First-principles data

formula, case, method, remark, log10 of the desorption rate constant in s⁻¹ at 200 °C, log10 of the desorption rate constant in s⁻¹ at 300 °C, log10 of the desorption rate constant in s⁻¹ at 400 °C
Zn(C2H5)(acac)/Mo(110) adsorption system, acac: acetylacetonate, detailed balance with unit sticking on rev-vdW-DF2, "this method missed its lab check on binding energies; some starts fell apart, so it may be short-lived", -18.1, -11.5, -6.9